Within RPBE ΔSCF on r2SCAN+rVV10 geometries, a surface Mo atom (bonded to 2 O and 10 Mo, and to O of the adsorbate; 1.1 Å below the adsorbate-free surface's top heavy atom; Mo-O 2.04 to 2.07 Å, Mo-Mo 2.60 to 3.16 Å, Mo-adsorbate O 2.34 Å; one of 2 alike) beside reacted hexafluoroacetylacetone (enol) (split into C5HF6O2 (on Mo) and H (on O)) on Mo(110) surface with a 1/2 ML (2×1) oxygen overlayer in threefold sites (coverage 0.89 × 10¹⁴ cm⁻²) (remark: its lab check passed, but had no case like this; other products may be lower) is found to have a Mo 3d5/2 binding energy (referenced to the Fermi level, calibrated to one measured line) of 228.24 eV and a Mo 3d5/2 core-level shift with respect to the substrate line of 0.34 eV.